Calculated properties

crystal; method; remark; height of the In atom above the outermost atomic plane (q = 0) [Å]; Bader partial charge on the In atom, cell charge 0 [e]; nearest-neighbour In–Se distance in charge state -1 [Å]; height of the In atom above the outermost atomic plane (q = -1) [Å]; Bader partial charge on the In atom, cell charge -1 [e]
In adatom on free-standing monolayer 2H-MoSe₂; hybrid DFT (HSE06); such sites, shapes and spins missed their lab check; 2.30; 0.67; 2.93; 2.24; 0.61